First-principles data

Crystal	Symmetry	Theory	Result
MgAuZn	P-62m	DFT-r2SCAN	electrons per atom (filled shells, Au 5d) 9.8; band centre from the Fermi level (filled shells, Au 5d) -5.30 eV; electrons per atom (filled shells, Zn 3d) 10; band centre from the Fermi level (filled shells, Zn 3d) -7.67 eV
Ca8In2SiN4	Ibam	DFT-r2SCAN	bulk modulus 47 GPa
Zr2CSe	R-3m	DFT-r2SCAN	colour CIELAB (L*) 67; colour CIELAB (a*) 3; colour CIELAB (b*) 4; colour CIELAB (C*) 5
MnP2S6	R3	r2SCAN+rVV10	Curie temperature 115 K; mean field temperature 178 K; Curie Weiss temperature 178 K; magnon bandwidth 45 meV; spin wave stiffness 120 meV Å²; exchange stiffness 0.77 pJ/m
CsKAl2Cl8	R-3	r2SCAN+rVV10	distance to the next valence band 0.00 eV
MnSnF6	R-3	r2SCAN+U	mean spins with what they induce (Mn) 5 μB
C2H9GaN2	Cc	r2SCAN+rVV10	hole mass (along c) 0.65 m_e; hole mass (normal to the bc plane) 18 m_e
V2O3F	Imma	r2SCAN+U	mean Bader basin volume (V) 7.5 Å³; mean Bader basin volume (O) 12.1 Å³; mean Bader basin volume (F) 11.7 Å³
MoRh4Pt4	P1	DFT-r2SCAN	mean Bader basin volume (Mo) 12.1 Å³; mean Bader basin volume (Rh) 13.8 Å³; mean Bader basin volume (Pt) 15.9 Å³
Hf4CuAu	P4/mmm	DFT-r2SCAN	wavelength (dip in reflectance) 650 nm; reflectance (dip in reflectance) 49 %
Y4PdIn	F-43m	DFT-r2SCAN	nearest neighbours (Y–Pd) 2.88 Å; nearest neighbours (Y–In) 3.25 Å
NpTe	Fm-3m	r2SCAN+rVV10	absorption of a small sphere in water (400 to 700 nm) 25 μm²/μm³; absorption of a small sphere in water (700 to 1350 nm) 8.6 μm²/μm³